LaFe2Ge (P63/mmc)
functional: r2SCAN
net magnetic moment: 1.1 μB/atom

ZrCrSi4C6 (Pmm2), -3% [001] uniaxial strain, lateral dimensions fixed
functional: r²SCAN-L
net magnetic moment: 0.1 μB/atom

Fe3GaCd2 (P4/mmm), on the lattice of Fe3GaAl2
functional: HSE06
remark: doubtful
net magnetic moment: 1.2 μB/atom

Ag2MnGeO5 (P4/nmm)
functional: r2SCAN
net magnetic moment: 0.3 μB/atom

ordered Hf0.5Zr0.5VO4 (P422)
functional: r2SCAN
net magnetic moment: 0.2 μB/atom

Fe5CoGa2 (Pbam)
functional: LAK
net magnetic moment: 1.9 μB/atom

CuBi2PtO6 (R3)
functional: WC
net magnetic moment: 0.1 μB/atom

MnPt4Zn (P4/mmm)
functional: r2SCAN
remark: not the ground state
net magnetic moment: 0.7 μB/atom

Cu2GaFeO4 (P-6m2)
functional: BEEF-vdW
net magnetic moment: 0.6 μB/atom

Na2NiCrF7 (Imma), ε_biax = -1.5% in the (001) plane, all other strains zero
functional: r2SCAN
net magnetic moment: 0.5 μB/atom

V3GaC (Pm-3m), lattice parameters set to Ti3GaC values
functional: r2SCAN
net magnetic moment: 0.9 μB/atom

FeNi6Ge (P4/mmm), [001] axis strained uniaxially by +0.8%
functional: LDA
net magnetic moment: 0.6 μB/atom

NbV4Co (F-43m)
functional: HSE06
net magnetic moment: 0.5 μB/atom

CoAuAgSn2 (P3m1), ferromagnetic
functional: LDA
net magnetic moment: 0.0 μB/atom

Fe2C (I4/mcm), at a pressure of 8 GPa
functional: LDA
net magnetic moment: 0.9 μB/atom
observed: Fe2C (ε) at ambient pressure: saturation moment per atom = 1.15 μB

Fe5Pt4Ni (P4/mmm), [001] axis strained uniaxially by +1.5%
functional: BEEF-vdW
net magnetic moment: 1.6 μB/atom

Co2IrPd (P21/m)
functional: vdW-DF-C09
net magnetic moment: 1.0 μB/atom

KCdCrBr6 (P312)
functional: SCAN
net magnetic moment: 0.3 μB/atom

MnFe2Al4 (R-3m), at a pressure of 5 GPa
functional: PBEsol
remark: doubtful
net magnetic moment: 0.0 μB/atom

MnCoSi (I4mm), lattice parameters set to MnCoGe values
functional: LDA (VWN)
net magnetic moment: 0.9 μB/atom

CrPd5Te (P4/mmm), at a pressure of 8 GPa
functional: r2SCAN
net magnetic moment: 0.0 μB/atom

V3SnO8 (P2), biaxially strained by +1.5% in the (100) plane
functional: HSE06
net magnetic moment: 0.2 μB/atom

LaMn2Si2N (Cmmm), +1% uniaxial strain along [100]
functional: TM
net magnetic moment: 0.0 μB/atom

WMn2Zn (P4/mmm)
functional: r2SCAN
net magnetic moment: 1.3 μB/atom

PtFe15 (Pm-3m), [001] axis strained uniaxially by +1%
functional: PBEsol
net magnetic moment: 2.2 μB/atom

PuS (Pm-3m)
functional: vdW-DF2
net magnetic moment: 3.0 μB/atom

Sr2LaRuO6 (P-1)
functional: vdW-DF-cx
net magnetic moment: 0.3 μB/atom

ordered Zr0.5Ti0.5Co (Fm-3m), biaxially strained by -2.4% in the (111) plane
functional: r²SCAN+SOC
net magnetic moment: 0.5 μB/atom

theta-MnN (I4/mmm)
functional: LAK
net magnetic moment: 0.0 μB/atom

CsFeI2Br (C2/m), up-up-down spin configuration
functional: HSE06
net magnetic moment: 0.3 μB/atom

Np2S5 (P42/nmc)
functional: HSE06
remark: doubtful: the k-mesh, or the interpolation on it, may be too coarse
net magnetic moment: 0.9 μB/atom

Fe4Ir2GaGe (P-4m2)
functional: LAK
net magnetic moment: 1.5 μB/atom